Computed values

Compound	Space group	System	Method	Result
Ti3ZrO8	C222	biaxially strained by -1.5% in the (010) plane	PET-OMat-S (machine-learned potential)	E(ε) − E(0) 4.232 meV atom⁻¹; mean in-plane stress σ_∥ (positive = tensile) -3.626 GPa
WC	Cmcm	uniaxial strain ε = -3.6% along [100]	SevenNet-l3i5 (machine-learned potential)	E(ε) − E(0) 18.44 meV atom⁻¹; uniaxial stress (tension positive) -15.50 GPa